Calculated properties

With transition-state theory on HSE06-D3(BJ)//r2SCAN+rVV10, we obtain for the reaction O-InMe2* + OH → O-InMe(OH)* + Me (ligand's substitution by a radical; following O-H* + InMe3 → O-InMe2* + CH4; the grafted In is bonded to one O and one OH of the surface) on hydroxylated cubic bixbyite In2O3(111) with 3.4 bridging OH groups per nm² (periodic surface cell, 1.78 nm²) (remark: not checked against measurements; a barrierless path may exist; a lower path may exist; the surface has already gained unpaired spins) a log10(k/s⁻¹) from the adsorbed state at 100 °C of 10.9, a log10(k/s⁻¹) from the adsorbed state at 200 °C of 11.3, a log10(k/s⁻¹) from the adsorbed state at 300 °C of 11.5 and a log10(k/s⁻¹) from the adsorbed state at 400 °C of 11.7. With HISS, we obtain for a Zn antisite on the Ga site next to a vacant Ga site in InGaZnO4 in #10 (no cation disorder, net spin moment per supercell 2 μB in charge state 0 and 1 μB in charge state -1) (remark: such values missed their lab check) a photon energy of vertical emission on electron capture at charge 0, if radiative of 0.09 eV, a vertical photoionisation energy for electron release from charge state -1 of 3.72 eV, a vertical photoluminescence energy for hole capture at charge -1 of 0.32 eV and a vertical absorption energy for exciting a valence band electron to the defect at charge 0 of 3.95 eV. Calculations on an O atom (of a hydroxyl; neighbours In at 2.13 Å (which has 5 O), Zn at 2.16 Å (4 O), In at 2.22 Å (5 O); H at 0.976 Å; 0.98 Å from the defect) at interstitial H (charge +1; as a hydroxyl; nearest metals In at 2.6 Å, In at 2.7 Å, Zn at 2.9 Å, In at 3.2 Å and In at 3.3 Å) in amorphous indium gallium zinc oxide with an atomic ratio of In:Ga:Zn = 4:2:3 (smeared by 1 eV, energy axis anchored to the peak position measured for ZnO) with r2SCAN with half a core hole (remark: such values missed their lab check; a learned potential made the glass) yield an O K-edge absorption threshold (taken at a cross-section of 0.25 Mb) of 533.27 eV, a center of mass of the O K-edge XAS spectrum between 528 and 548 eV of 540.12 eV, a 1st peak energy in O K-XANES (of 3 peaks) of 534.9 eV, an O K-edge NEXAFS peak energy (2nd peak out of 3) of 539.4 eV and an oxygen K-edge NEXAFS peak position (3rd peak out of 3) of 544.0 eV. Calculations on Ti-doped Zn2SnO4 (P4122) with 6.25% of the Sn sites substituted (7.7×10²⁰ cm⁻³) (periodically repeated neutral dopants, lattice constants fixed at the undoped r2SCAN values, no SOC) with r2SCAN (remark: not checked against measurements) yield a folding-corrected conduction band slope dE/dk relative to the undoped band's, at the energy one electron per dopant would fill up to of 0.97, a conduction-band unfolding weight at the nominal Fermi energy for one electron per impurity of 95 %, a titanium admixture in the conduction band at the level reached if each dopant gave one electron of 2.0 % and a projected weight of the undoped conduction band on the atom to be replaced, at the level one electron per dopant would reach of 1.3 %.